Calculated properties

PBEsol predicts that CaAu2In2 (space group I4/mmm, no. 139) has a mean atomic volume of 23.2 Å^3/atom.

PET-OMAD-S (machine-learned potential) gives the (11-20) surface plane of BaSrCuGe (space group R3m, no. 160) (8.6 Å slab) a γ_surf of 0.55 J m-2.

r2SCAN gives the (11-20) surface of MgPbSnS3 (space group P3m1) (4.0 Å film) (remark: doubtful: it includes the strain energy of another functional's geometry) a γ_surf of 0.13 J m-2.

LDA gives platinum-site indium (InPt) (next to 3 Se and 3 Te) in Pt5Se6Te4 (space group P-3m1, no. 164) (substitution level 1/20) (remark: doubtful: it includes the strain energy of another functional's geometry) a ΔE_sub of 0.27 eV.

PET-MAD-S 1.6 (machine-learned potential) gives PtAg3 (space group Pm-3m, no. 221) a formation energy from the elements of -0.02 eV atom⁻¹.

LDA gives the neutral bismuth vacancy (VBi) in Sc4InBiN2 (space group P-6m2, no. 187) (supercell size: 32 atoms) a density of states N(E) averaged over approximately E_F ± 0.4 eV of 0.535 states/eV per atom.

HSE06 gives germanium-site aluminum (AlGe) (site 5 of 8) in Ge8S3Se4Te (space group Pm, no. 6) (substitution level 1/16) a calculated largest spacing between adjacent energy levels near the Fermi level of 0.635 eV and a calculated gap between the highest occupied and lowest unoccupied levels of 0.000 eV.

r2SCAN predicts that the neutral tellurium vacancy (VTe) in Ba2AgCuTe2F2 (space group P-4m2, no. 115) (supercell size: 32 atoms) has an average outward breathing displacement of the defect's nearest neighbours of -0.423 angstrom and a maximum host-atom displacement of 0.944 angstrom.